First-principles data

[HISS] Rb2PdH4(100) [P42/mnm], thickness t = 14.5 Å: conduction band minimum below the vacuum level = 1.08 eV